{"compound": "SrMg4 (110) surface", "space_group": "I4/m, tetragonal", "system": "10.2 Å slab", "method": "MACE-MPA-0 (machine-learned potential)", "surface energy [J m-2]": 0.59}
{"compound": "Cs2SeCl6", "space_group": "Fm-3m", "system": "(110) surface, 7.3 Å film", "method": "MS0", "remark": "doubtful: it includes the strain energy of another functional's geometry", "surface energy [J m-2]": 0.11}